Calculated properties

According to PBEsol, MgZrNi2Bi2 (110) (I-42d, #122) (slab thickness = 4.4 Å) has an EA of 3.73 eV.
At the LDA level, Ag2CdSiS4 (100) (I-42m, #121) (slab thickness = 11.0 Å) shows an EA of 5.20 eV.
At the LDA level, an atomically thin sheet of Sb2Te5 (C2/m, #12) (3-layer) shows an EA of 4.73 eV.
At the sX-LDA level, BaZnOS (100) (Pca2_1, #29) (slab thickness = 12.5 Å) shows an EA of 2.19 eV.